DFT-PBEsol run on monoclinic La2Mn2CGa2 [C2/m] finished: mean Ga-site bond distance (CN = 3) = 2.446 Å